DFT results

crystal; space group; theory; lattice parameter along the a axis [Å]; cell parameter along the b axis [Å]; c-axis length [Å]; density ρ [g cm⁻³]; nearest-neighbor distance averaged over all atoms [Å]; cell angle beta (conventional cell) [deg]; measured
monoclinic MgGeO3 (magnesium metagermanate); P2_1/m; HSE06+D3; 5.521; 2.974; 7.464; 3.965; 1.785; 97.88; MgGeO3 (ilmenite, R-3): density 4.97 g/cm³